crystal & symmetry & system & theory & remark & result \\
\hline
SiN on Si-terminated tetragonal MoSi$_2$(112) & - & - & rev-vdW-DF2 & the surface itself rearranges & Bader net charge Q$_{ads}$ -1.42 e; adsorption-induced work function change at a coverage of one adsorbate per 1.24 nm² 0.08 eV; highest harmonic vibrational frequency of the adsorbate 651 cm⁻¹ \\
Pca2₁ HfO$_2$ with 3.12% Ca on cation sites, compensated by vacancies on 1.56% of O sites & - & (001) film at +1% biaxial strain, one quasi-random Hf31CaO63 cell, single domain, axis 1 the long one and 3 along the polarization as counted from fluorite & DFT-r2SCAN & not checked against measurements & elastic constant C$_{11}$ 312 GPa; elastic constant C$_{22}$ 386 GPa; elastic constant C$_{33}$ 380 GPa; elastic constant C$_{23}$ 119 GPa; elastic constant C$_{13}$ 90 GPa; elastic constant C$_{12}$ 110 GPa \\
amorphous In-Ga-Zn-O (In:Ga:Zn = 3:1:2) & - & Ga atom (with a share of the trapped electrons; neighbours O at 1.85, 1.88 and 1.91 Å; nearest metal Zn at 2.72 Å; 1.71 Å from the defect) at an O vacancy (charge 0; the missing O was bonded to 1 In, 1 Ga and 2 Zn; nearest metals Ga at 1.7 Å, Zn at 1.8 Å, Zn at 1.9 Å, In at 2.6 Å and Ga at 3.3 Å) & HSE06 ΔSCF on r2SCAN geometries & not checked against measurements; a learned potential made the glass & Ga 2p binding energy relative to the average for gallium in the defect-free film -0.10 eV \\
wurtzite GaN & P63mc & Al on Ga's site next to interstitial N, charge +2, spin 1/2, about C1 symmetry, nucleus: Ga with 4 N at 1.94 to 1.96 Å, 3.95 Å from the atom with the most spin & DD-PBE0 on HSE06 geometries & the isotropic part lacks core polarization & A$_{iso}$(⁶⁹Ga) -7.70 MHz; b(⁶⁹Ga) (axial hf term, A∥ = a + 2b) 0.49 MHz \\
Au single atom on defective free-standing 1H-WS$_2$ monolayer with one missing W atom & - & - & r2SCAN+rVV10 & this method missed its lab check & E$_{sheet}$ + E$_{free}$ atom − E$_{sheet}$+atom at the most stable site 3.70 eV; ΔE at the most stable site vs. bulk Au 0.12 eV; energy of the lowest-energy site referenced to the adatom on the pristine sheet -2.73 eV \\
the gas-phase ion-pair formation e⁻ + MgF(NH2) → Mg(NH2)⁺ + F⁻ + e⁻ & - & - & ωB97M-V//ωB97X-D3(BJ) & not checked against measurements & E$_{th}$ (thermochemical, 0 K) 9.78 eV \\
Ir(111) slab with a p(2×2) array of O adatoms in threefold fcc positions (¼ monolayer) & - & C atom (bonded to H, 2 C and Hf; one of 5 alike) of intact adsorbed HfCp(NMe2)3, coverage 0.98 per nm² & r2SCAN ΔSCF on r2SCAN+rVV10 geometries & its lab check passed, but had no case like this & C 1s XPS peak position on a Fermi-referenced binding-energy scale calibrated with one measured line 284.51 eV \\
SiH$_3$OH/W(110) & - & - & rev-vdW-DF2 & this method missed its lab check; some starts fell apart, so it may be short-lived & adsorption energy (negative values indicate binding) -2.83 eV; formation energy relative to H$_2$O(g), SiH$_4$(g) and H$_2$(g) -3.47 eV \\
amorphous MoO3 with 4.1 OH per nm² (a model of molybdenum's native oxide) & - & reaction Hf(NMe2)4 → Hf(NMe2)3* + NMe2* (Hf(NMe2)4 = tetrakis(dimethylamido)hafnium) at a full inhibitor layer of acetic acid (bound by AcOH + OH* → C2H3O2* + H2O; 4.1 per nm²), 1.46 nm² cell & HSE06-D3(BJ)//r2SCAN+rVV10 & not checked against measurements; a lower path may exist; from a constrained structure, not a true saddle; includes a rearrangement of the surface; one patch of a glass that a learned potential made; other bonds change too; the reference layer relaxed to a lower form & reaction barrier from the adsorbed state 1.02 eV \\
NbC & Fm$\bar{3}$m, No. 225 & cleavage along the (111) plane, cut between atomic planes 1.29 Å apart, with C outermost on one side and Nb on the other & DFT-r2SCAN & - & normal traction T$_n$ at rigid opening δ = 1.05 Å 56.7 GPa; normal traction T$_n$ at rigid opening δ = 1.4 Å 40.4 GPa; normal traction T$_n$ at rigid opening δ = 1.9 Å 19.8 GPa; normal traction T$_n$ at rigid opening δ = 2.6 Å 6.41 GPa; normal traction T$_n$ at rigid opening δ = 3.6 Å 1.41 GPa \\
beta-Si$_3$N$_4$ & - & manganese interstitial, in the lowest form on its migration path & DFT-r2SCAN & a doubtful electronic state; not checked against measurements & relaxation volume in charge state 0 2.7 Å^3 \\
clean (110) surface of rutile-phase TiO$_2$ following HBr adsorption to a coverage of 5.2 molecules/nm² & - & 1.15 nm² cell & r2SCAN+rVV10 & from a provisional projection; sensitive to the slab's thickness & ⟨ICOHP⟩ of intact Ti–O back bonds, before modification, surface Ti sites taking up 1 added Br -4.71 eV; avg. ICOHP (Ti–O back bonds, intact), after modification, surface Ti bound to 1 added Br -4.29 eV \\